DFT results

- amorphous InGaZnO4, Zn atom (bonded to 4 O; 2.35 Å from the defect) at interstitial H (charge +1; as a hydroxyl; nearest metals Zn at 2.3 Å, Zn at 2.6 Å, Zn at 2.6 Å, Zn at 2.7 Å and Ga at 2.8 Å): LAK on r2SCAN geometries (remark: such values missed their lab check; a learned potential made the glass) C_Q (e²qQ/h) of ⁶⁷Zn -17.8 MHz
- pristine Ru(0001), O atom (bonded to 3 Ru of the surface; one of 3 alike) of reacted O3 (split into 3 × O (on Ru)), at a coverage of 0.99/nm²: RPBE ΔSCF on r2SCAN+rVV10 geometries (remark: not checked against measurements; other products may be lower) change in O 1s binding energy from that of O bonded to O in O3 vapour, after adding the surface's pre-adsorption work function -6.44 eV
- cubic Y2O3 (Ia-3), vacancy of O next to a vacancy of Y, in its lowest form at each charge: HSE06 (remark: the supercell may bias an open shell's anisotropy; not checked against measurements) (-2/-3) charge transition level above the VBM at -1.5% hydrostatic volume change 5.482 eV, (-2/-3) charge transition level above the VBM at +1.5% hydrostatic volume change 5.374 eV, charge transition level ε(-2/-3) relative to the VBM at -2% biaxial strain in the (001) plane, most favorable defect orientation 5.477 eV, charge transition level ε(-2/-3) relative to the VBM at +2% biaxial strain in the (001) plane, most favorable defect orientation 5.333 eV, thermodynamic transition level (-2/-3) relative to the valence band maximum, uniaxial stress along [110] giving -1% strain, energetically preferred orientation 5.429 eV, thermodynamic transition level (-2/-3) relative to the valence band maximum, uniaxial stress along [110] giving +1% strain, energetically preferred orientation 5.390 eV
- Ta2AlC MAX phase (P6_3/mmc), single-crystalline, specularity parameter p = 0, average over crystal orientations: PBEsol + a Boltzmann size-effect model (remark: not checked against measurements; its bulk resistivity comes from a calculation that missed its lab check) 295 K resistivity of a 5 nm-thick film 44.3 micro-ohm cm, 295 K resistivity of a 10 nm-thick film 33.4 micro-ohm cm, 295 K resistivity of a 20 nm-thick film 27.6 micro-ohm cm, 295 K resistivity of a 50 nm-thick film 24.1 micro-ohm cm
- gas-phase ion-pair formation e⁻ + AlMe2(CH2Ph) → AlMe(CH2Ph)⁺ (rearranged) + CH3⁻ + e⁻: ωB97M-V//ωB97X-D3(BJ) (remark: not checked against measurements) thermochemical threshold at 0 K 9.19 eV
- single-silanol-terminated (101) surface of α-cristobalite SiO2 with a hydroxyl density of 4.9 nm⁻², etch step (*O)3Si(NH2) + H2O(g) → (*O)3Si(OH) + NH3(g) (H2O replacing NH2), lateral cell size: 1.63 nm²: transition-state theory on HSE06-D3(BJ)//r2SCAN+rVV10 with a CCSD(T) cluster correction (remark: r2SCAN+rVV10 missed its lab check on barriers) log₁₀ of the barrier-crossing rate (s⁻¹ per free site) from the gas phase at 25 °C and 1 Torr -13.5, log₁₀ of the barrier-crossing rate (s⁻¹ per free site) from the gas phase at 250 °C and 1 Torr -6.6, log₁₀ of the barrier-crossing rate (s⁻¹ per free site) from the gas phase at 600 °C and 1 Torr -2.8, log base 10 of the per-second reaction rate constant of the adsorbed species at 25 °C -12.9, log base 10 of the per-second reaction rate constant of the adsorbed species at 250 °C -1.6, log base 10 of the per-second reaction rate constant of the adsorbed species at 600 °C 4.5
- monoclinic hafnium dioxide (P2_1/c), carbon–sulfur complex (CO–SO), q = -2, 4-fold and 3-fold coordinated O sites, host O–Hf bond lengths 2.14–2.25 Å and 2.04–2.14 Å, respectively: r2SCAN Q_Hf (Bader, single atom at r = 3.2 Å from the defect centre) 2.53 e, Q_Hf (Bader, single atom at r = 3.6 Å from the defect centre) 2.49 e, average Bader charge of 2 O atoms 3.7 Å from the defect center (lower-valued of 2 types at that distance) -1.35 e, Bader charge on a single O atom at 3.7 Å from the defect centre, the higher of 2 distinct values there -1.30 e, average Bader charge of 2 O atoms 4.0 Å from the defect center (lower-valued of 2 types at that distance) -1.35 e, Bader charge on a single O atom at 4.0 Å from the defect centre, the higher of 2 distinct values there -1.29 e
- tungsten disilicide (WSi2) (I4/mmm), indium incorporated on the silicon sublattice (InSi), Δμi ≤ 0 and vacancy E_f ≥ 0 as the only bounds on the rich limits, no limits from other compounds: optB86b-vdW on r2SCAN geometries (remark: not checked against measurements; may not be converged with the cell's size) defect formation energy of dissolved In, W-rich chemical potentials, bulk In reference 1.81 eV, defect formation energy of dissolved In, Si-rich chemical potentials, bulk In reference 2.27 eV
- amorphous oxide of In and Zn in the atomic ratio 1:3, Zn atom (bonded to 4 O; 3.78 Å from the defect) at interstitial H (charge -1; as H on metal; nearest metals Zn at 1.7 Å, Zn at 1.7 Å, Zn at 2.6 Å, Zn at 2.6 Å and Zn at 2.7 Å): r2SCAN (remark: such values missed their lab check; a learned potential made the glass; usually not the lowest form at this charge) C_Q (e²qQ/h) of ⁶⁷Zn 15.6 MHz, EFG tensor asymmetry 0.68
- amorphous MoN: r2SCAN (remark: not checked against measurements; a learned potential made the glass) density 7.95 g/cm³, rough bulk modulus 240 GPa
- free pair of neutral chlorine and gallium atoms, lowest state identified, atoms colliding head-on, vs. initial relative kinetic energy: scalar-relativistic LDA (remark: not checked against measurements) distance of closest approach r0 at E = 1 eV 1.562 Å, distance of closest approach r0 at E = 3 eV 1.510 Å, distance of closest approach r0 at E = 10 eV 1.385 Å, distance of closest approach r0 at E = 30 eV 1.199 Å, distance of closest approach r0 at E = 100 eV 0.936 Å, distance of closest approach r0 at E = 300 eV 0.708 Å
- 5-layer MoSe2 slab with the stacking sequence AbA BcB AbA BcB AbA, site letters run upward through the stack, cations lowercase and anions uppercase: LDA (remark: not checked against measurements) average electrostatic potential at the atoms of layer 2 relative to those of layer 1 (layers numbered from the bottom) -49.9 mV, average electrostatic potential at the atoms of layer 3 relative to those of layer 2 (layers numbered from the bottom) 61.4 mV, average electrostatic potential at the atoms of layer 4 relative to those of layer 3 (layers numbered from the bottom) -61.4 mV, average electrostatic potential at the atoms of layer 5 relative to those of layer 4 (layers numbered from the bottom) 49.9 mV
- amorphous MoO3 slab with a surface OH density of 4.1 per nm², modeling the native oxide on molybdenum, reaction [C2H3O2]* + Hf(NMe2)4 → NMe2* + [C2H3O2]Hf(NMe2)3* (Hf(NMe2)4 = tetrakis(dimethylamido)hafnium) at a full inhibitor layer of acetic acid (bound by AcOH + OH* → C2H3O2* + H2O; 4.1 per nm²), less one molecule per cell,, 1.46 nm² periodic slab model: optB88-vdW//r2SCAN+rVV10 (remark: not checked against measurements; from a constrained structure, not a true saddle; its electronic state is in doubt; one patch of a glass that a learned potential made; the reference layer relaxed to a lower form) activation energy from the adsorbed state 0.29 eV
- α-stannous oxide, vacancy–hydrogen complex (V_Sn–H_i), charge -1, atom: O with 1 H at 0.97 Å and 3 Sn at 2.29 to 2.34 Å, 1.0 Å from the defect: r2SCAN ΔSCF (remark: such values missed their lab check) O 1s binding energy shift with respect to the pristine bulk 1.33 eV, initial-state contribution to the O 1s core-level shift relative to the perfect crystal 0.47 eV, ΔEB(O 1s) due to final-state effects (vs. the pristine host) 0.86 eV
- Al3Lu (Pm-3m), Al_Lu-V_Lu pair: r2SCAN (remark: not checked against measurements) binding energy (Lu vacancy and Al on Lu's site, energy released on pairing) 0.03 eV
- exchange reaction MoO2Cl2(g) + AlH3(g) → MoH(O)2Cl(g) + AlH2Cl(g): CCSD(T)//ωB97X-D3(BJ) (remark: not checked against measurements) H(products) − H(reactants) at 298 K -35.6 kJ/mol